First-principles data

- LiSrSF (P4/nmm): DFT-r2SCAN calculated E$_{gap}$ 4.21 eV
- ZnIn$_2$Te$_2$O$_{10}$ (Pbcn): HSE06+D3 calculated E$_{gap}$ 2.80 eV
- MgZrTeO$_6$ (P321): DFT-r2SCAN calculated E$_{gap}$ 3.94 eV
- ThTeI$_2$ (C2/m): DFT-HSE06 calculated E$_{gap}$ 1.59 eV